formula; case; functional; remark; EB(Zn 2p) − ⟨EB(Zn 2p, defect-free film)⟩ [eV]
amorphous InGaZnO4 of low density (5.53 g/cm³); "Zn atom (neighbours O at 1.88, 2.01, 2.02 and 2.06 Å; nearest metal Ga at 2.81 Å), defect-free, quenched sample 4"; LAK ΔSCF on r2SCAN geometries; "not checked against measurements; a learned potential made the glass"; 0.00